adsorbate-free Rh (111) facet, surface Rh atom (bonded to 9 Rh, and to S of the adsorbate; 0.1 Å above the adsorbate-free surface's top heavy atom) beside reacted thiophene (rearranged), coverage 1.01 per nm² by PBEsol ΔSCF on r2SCAN+rVV10 geometries (remark: its lab check passed, but had no case like this; other products may be lower) -> core-level Rh 3d5/2 binding energy (from the Fermi level, calibrated to one measured line) 307.10 eV, core-level Rh 3d5/2 binding-energy shift (relative to the substrate's own line) -0.12 eV